Calculated properties

Q: What does VASP (PBEsol with hybrid band edges) give for 4H-SiC, doped with 10^18.9 cm⁻³ Al, grown at 2200 °C with anion share 0.8?
A: The common logarithm of the number of holes per cubic centimeter is 16.54, the log₁₀ of the solute saturation concentration in cm⁻³ is 20.33 and the supersaturation in energy terms is -1.17 eV.

Task: estimate the HSE (33% exact exchange) defect energies in mass action result for SnS doped to 10^19.05 cm⁻³ with sodium and grown at 350 °C with the anion chemical potential a fraction 1 of the way from the anion-poor to the anion-rich limit.
Answer: common logarithm of the number of holes per cubic centimeter 19.05, log10(compensating charge concentration [cm^-3]) 13.43 and supersaturation in energy terms -0.0510 eV

Task: estimate the VASP (PBEsol) result for WSe<sub>2</sub> doped to 10^20.7 cm⁻³ with tantalum and grown at 900 °C with the anion chemical potential a fraction 0.5 of the way from the anion-poor to the anion-rich limit.
Answer: common logarithm of the number of holes per cubic centimeter 20.70, log₁₀ of the solute saturation concentration in cm⁻³ 21.10 and supersaturation in energy terms -0.256 eV

Q: What does VASP (PBEsol with hybrid band edges) give for ZnTe doped to 10^17.5 cm⁻³ with sodium and grown at 320 °C with the anion chemical potential a fraction 0.3 of the way from the anion-poor to the anion-rich limit?
A: The common logarithm of the number of holes per cubic centimeter is 12.68, the log10(compensating charge concentration [cm^-3]) is 16.34, the log₁₀ of the solute saturation concentration in cm⁻³ is 14.65 and the supersaturation in energy terms is 0.237 eV.